First-principles data

crystal & space group & system & experiment & method & remark & result \\
\hline
TaNb2Pd6Al3 & Cmmm & - & - & LDA & doubtful: it includes the strain energy of another functional's geometry & formation energy -0.63 eV/atom \\
wolfram (W) & P6/mmm, hexagonal & - & W (phase not stated): band gap = 0 eV (a metal, no gap) & PBEsol & - & calculated band gap 0.00 eV \\
TaNbRu4Rh2 & P4/mmm & - & - & LAK & doubtful: it includes the strain energy of another functional's geometry & formation energy -0.29 eV/atom \\
Ni5Pd3Ag2 & C2, monoclinic & - & - & GAM & - & volume 14.3 Å³/atom \\
HfMoSn & I4mm, tetragonal & - & - & PET-OMat-S (machine-learned potential) & without LO-TO splitting & highest zone-center phonon 194 cm-1 \\
Ta3Nb5Mo4 & I4/mmm & - & - & HSE03 & - & calculated band gap 0.00 eV \\
Y2InN & R-3m, rhombohedral & - & - & SevenNet-l3i5 (machine-learned potential) & without LO-TO splitting & highest zone-center phonon 292 cm-1 \\
CaAgSeBr & R-3m, rhombohedral & - & - & r²SCAN+D3(BJ) & without LO-TO splitting & highest zone-center phonon 245 cm-1 \\
InF & P4/nmm & - & - & rVV10 & - & volume 20.2 Å³/atom \\
GaBP2 & P-4m2, tetragonal & - & - & PBEsol+D3 & - & electron effective mass 0.25 m_e \\
Rb4HCl3 & Cmmm, orthorhombic & at 8 GPa & - & r2SCAN & - & longest distance from H to its first shell of neighbours 2.819 Å; change in volume -24.29 % \\
ZrAg2Ga & I4/mmm, tetragonal & - & - & PBEsol & - & elastic Debye temperature 218.7 K \\
Hf2GaB6 & P6/mmm, hexagonal & - & - & r2SCAN & - & volume 9.8 Å³/atom \\
Ta3NiPt & Fmm2, orthorhombic & - & - & PBEsol+DMFT & - & largest lasting moment of a d shell in the paramagnet 0.042 μB; largest instantaneous moment of a d shell 1.034 μB; mass enhancement of the quasiparticles 1.052 \\
LiScSSe & P3m1, trigonal & - & - & HSE06 & - & electron effective mass 0.97 m_e \\
elemental selenium (Se) & R-3, rhombohedral & - & Se (P3121): thermal conductivity = 2 W/(m K) (298 K) & rVV10 & - & lowest optical phonon at the zone centre (negative if imaginary) 79.91 cm⁻¹; mean lattice thermal conductivity at 300 K 1.259 W/(m K); mean lattice thermal conductivity at 300 K with a single isotope of each element 1.274 W/(m K) \\
CoPdAu2In & P3m1, trigonal & - & - & PET-OMat-S (machine-learned potential) & not the ground state & volume 18.6 Å³/atom \\
ScLiTe2 & R3m, rhombohedral & - & - & HSE06 & - & calculated smallest direct gap 2.034 eV \\
Rh2PdZn3 & P4/mmm & - & - & PBEsol & - & formation energy -0.46 eV/atom \\
sodium tetrafluoroaurate(III) (NaAuF4) & I4/mcm, tetragonal & - & - & PBEsol & without LO-TO splitting & highest zone-center phonon 572 cm-1 \\
Ge5C & I-4m2 & - & - & r2SCAN & - & volume 18.9 Å³/atom \\
MoSiC2 & P3m1, trigonal & - & - & PBEsol & without LO-TO splitting & highest zone-center phonon 804 cm-1 \\
Hf2Ru & I4/mmm, tetragonal & on the lattice of Ti2Ru & - & r2SCAN & - & density of states within about 0.2 eV of the Fermi level 0.680 states/eV per atom; mean Fermi velocity 4.773 10⁵ m/s; Drude plasma energy (mean over directions) 5.919 eV; Drude plasma energy (in the basal plane) 6.622 eV; Drude plasma energy (along c) 4.171 eV; resistivity times mean free path, ρλ (mean over directions) 8.094 10⁻¹⁶ Ω m² \\
MgCd4Te5 & I-4m2, tetragonal & - & - & sX-LDA & - & calculated smallest direct gap 1.432 eV \\